First-principles data

According to DD-PBE0, low-density amorphous InGaZnO4 (5.24 g/cm³) with an O vacancy (168-atom model no. 6) (remark: a learned potential made the glass; not checked against measurements; corrected for the glass's own relaxation) has a transition level below conduction band (+2/0, between each charge's most stable site) of 0.64 eV.